monoclinic Ga₂Al₂Sb₃As in C2 was studied in DFT (PBE), where its CBM effective mass equals 0.03 mₑ.
orthorhombic ordered Sn₀.₅Ge₀.₅O₂ in Pnc2 ((001) in-plane biaxial strain of +1.5%) was studied in DFT (r2SCAN), where its CBM effective mass equals 0.20 mₑ.